Calculated properties

HISS run on PtNi6Zn2(100) surface in C2/m, 3.8 Å film finished: density of states within about 0.2 eV of the Fermi level = 0.191 states/eV per atom, spin polarisation near the Fermi level = 2.83 %, largest spin moment on one atom = 1.020 μB
HSE06 run on Co3Rh5Zn4B4 in P1 (remark: doubtful: it includes the strain energy of another functional's geometry) finished: energy of formation = -0.28 eV per atom
r2SCAN-L run on InBi4Te7 in P-3m1, tungsten dopant on a bismuth site (site 1 of 2), 25% W finished: density of states within about 0.4 eV of the Fermi level = 0.449 states/eV per atom
HISS run on SrTcO3(001) surface in C2/m, 12.3 Å film (remark: doubtful: it includes the strain energy of another functional's geometry) finished: surface energy = 1.09 J/m²
PET-OMat-S (machine-learned potential) run on Pt3Cu(11-20) surface in R-3m, 4.1 Å film finished: surface energy = 1.93 J/m²
LDA run on In5Ga2N7 in I-4m2, arsenic dopant on a nitrogen site (site 1 of 4), 7.14% As finished: computed gap between filled and empty levels = 0.000 eV
PBEsol run on Mg2HgZnS4 in P3m1 finished: hole mass (harmonic mean over directions) = 0.419 m_e, shear modulus (Hill average) = 19.40 GPa, Young's modulus (Hill average) = 52.69 GPa, elastic constant C11 = 87.69 GPa, elastic constant C12 = 49.94 GPa
PBEsol run on Rh8Cu in I4/mmm finished: volume = 13.3 Å³ per atom
PET-OMAD-S (machine-learned potential) run on CsCdAs in P4/nmm finished: volume = 30.5 Å³ per atom
MS0 run on Ag2GeTe3 in Imm2 (remark: doubtful: it includes the strain energy of another functional's geometry) finished: energy of formation = -0.08 eV per atom
PBEsol+DMFT run on Co3PdNi4 in R3m, Cu substituting for Ni (site 2 of 4), 25% Cu finished: largest lasting moment of a d shell in the paramagnet = 1.260 μB, largest instantaneous moment of a d shell = 1.761 μB
MACE-MPA-0 (machine-learned potential) run on Ag3Al4 in R-3m finished: lowest optical phonon at the zone centre (negative if imaginary) = 40.01 cm⁻¹
r²SCAN run on Ta8Ru in I4/mmm finished: volume = 17.4 Å³ per atom
PBEsol run on Ti2CoCu in Fm-3m, cadmium dopant on a copper site, 1 in 8 finished: substitution energy = 1.07 eV
r²SCAN run on Ti4VO8 in C2/m finished: density of states within about 0.4 eV of the Fermi level = 0.383 states/eV per atom, spin polarisation near the Fermi level = 17.03 %, largest spin moment on one atom = 1.548 μB
PBEsol run on Y2VAsO8 in I-4m2 (remark: without LO-TO splitting) finished: top optical phonon = 895 cm⁻¹